{"compound": "bare amorphous HfO2", "system": "reaction Ru(PhEt)(Et-chd) → Ru(PhEt)* + Et-chd (Ru(PhEt)(Et-chd) = (1-ethyl-1,4-cyclohexadiene)(ethylbenzene)ruthenium), 1.19 nm² cell, gas at 10 Pa", "method": "transition-state theory on r²SCAN+rVV10", "remark": "this method missed its lab check on sticking probabilities; a lower path may exist; crowded by its periodic images; one patch of a glass that a learned potential made", "log10 of the site-normalised net rate (s⁻¹) at 150 °C, parallel reactions not considered": -3.6, "log10 of the site-normalised net rate (s⁻¹) at 250 °C, parallel reactions not considered": -0.1, "log10 of the site-normalised net rate (s⁻¹) at 350 °C, parallel reactions not considered": 1.1, "log10 of the site-normalised net rate (s⁻¹) at 450 °C, parallel reactions not considered": 1.1}
{"compound": "methylated amorphous SiO₂ with 2.8 × 10¹⁴ Si-CH₃/cm² and 1.4 × 10¹⁴ OH/cm² (SiOCH model)", "system": "reaction CCTBA → Co2(CO)5(C6H10)* + CO (CCTBA = dicobalt hexacarbonyl tert-butylacetylene) at a full inhibitor layer of (dimethylamino)trimethylsilane (bound by SiMe3(NMe2) + H* → SiC3H9* + C2H7N; 0.7 per nm²), in-plane cell area 1.45 nm², pressure of the gas 10 Pa", "method": "transition-state theory on ωB97M-V//r²SCAN+rVV10", "remark": "not checked against measurements; its electronic state is in doubt; one patch of a glass that a learned potential made; the slab may have a lower form; with estimated vibrations", "log10 of the site-normalised net rate (s⁻¹) at 150 °C, parallel reactions not considered": -19.1, "log10 of the site-normalised net rate (s⁻¹) at 250 °C, parallel reactions not considered": -16.2, "log10 of the site-normalised net rate (s⁻¹) at 350 °C, parallel reactions not considered": -14.1}
{"compound": "TiN(111) with θ(O) = 1 at the next N sites and θ(H) = 1/3 on top of the O", "system": "reaction CoCp(CO)2 → Co(C5H5)(CO)* + CO (CoCp(CO)2 = dicarbonyl(cyclopentadienyl)cobalt), in-plane cell area 0.93 nm², pressure of the gas 10 Pa", "method": "transition-state theory on optB88-vdW//r²SCAN+rVV10", "remark": "r2SCAN+rVV10 missed its lab check on sticking probabilities; a lower path may exist; a structure isn't fully relaxed; with estimated vibrations", "log10 of the site-normalised net rate (s⁻¹) at 150 °C, parallel reactions not considered": -10.9, "log10 of the site-normalised net rate (s⁻¹) at 250 °C, parallel reactions not considered": -9.0, "log10 of the site-normalised net rate (s⁻¹) at 350 °C, parallel reactions not considered": -7.6, "log10 of the site-normalised net rate (s⁻¹) at 450 °C, parallel reactions not considered": -6.6}
{"compound": "bare Ru(0001)", "system": "reaction Ru(EtCp)2 → C14H17Ru* + H* (by C-H scission; Ru(EtCp)2 = bis(ethylcyclopentadienyl)ruthenium) at a full inhibitor layer of CF3C2H4SH (bound by CF3C2H4SH → C3H4SF3* + ½ H2; 5.7 per nm²), less one molecule per cell,, 1.57 nm² cell, gas at 10 Pa", "method": "transition-state theory on rev-vdW-DF2//r²SCAN+rVV10", "remark": "not checked against measurements; assumes that the H is carried off; the reference layer relaxed to a lower form; with estimated vibrations", "log10 of the site-normalised net rate (s⁻¹) at 150 °C, parallel reactions not considered": -14.3, "log10 of the site-normalised net rate (s⁻¹) at 250 °C, parallel reactions not considered": -11.9, "log10 of the site-normalised net rate (s⁻¹) at 350 °C, parallel reactions not considered": -10.2}